Computed values

When the etch step (*Si)SiCl3 + Cl(g) → *Si• + SiCl4(g) (Cl• breaking the last Si-Si back bond; once the site has reacted with 2 Cl2; Ge in place of one of the site's Si neighbours) on Cl-terminated Si(100)-(2×1), one Cl per dimer atom (1.18 nm² surface cell) is calculated with transition-state theory on HSE06-D3(BJ)//r2SCAN+rVV10 with a ωB97M-V cluster correction (remark: r2SCAN+rVV10 missed its lab check on barriers; a lower path may exist; includes the strain of a crowded layer; semilocal DFT tends to lower or remove radicals' barriers; without the halogen atom's spin-orbit coupling), the log10 of the rate in s⁻¹ at which a free site reacts over the barrier with the gas at 1 Torr, 25 °C is -3.5, the log10 of the rate in s⁻¹ at which a free site reacts over the barrier with the gas at 1 Torr, 250 °C is -0.1 and the log10 of the rate in s⁻¹ at which a free site reacts over the barrier with the gas at 1 Torr, 600 °C is 1.8.
When the etch step (*O)2SiF2 + H2O(g) → (*O)SiF2(OH) + *OH (H2O breaking the Si-O back bond) on amorphous SiO2 with 4.1 F per nm² (at the Si that starts bonded to F at 1.56, F at 1.58, O at 1.60 and O at 1.61 Å, whose 1.61 Å bond breaks, 1.45 nm² cell) is calculated with transition-state theory on HSE06-D3(BJ)//r2SCAN+rVV10 (remark: r2SCAN+rVV10 missed its lab check on barriers; one patch of a glass that a learned potential made; one site of one small amorphous model; the surface is metastable, as it has a lower form), the log base 10 of the number of barrier crossings per second per open site from the gas at 25 °C and 1 Torr is -12.0, the log base 10 of the number of barrier crossings per second per open site from the gas at 250 °C and 1 Torr is -5.9, the log base 10 of the number of barrier crossings per second per open site from the gas at 600 °C and 1 Torr is -2.5, the log₁₀ of the surface reaction rate constant k (s⁻¹) from the adsorbed state at 25 °C is -6.6 and the log₁₀ of the surface reaction rate constant k (s⁻¹) from the adsorbed state at 250 °C is 1.1.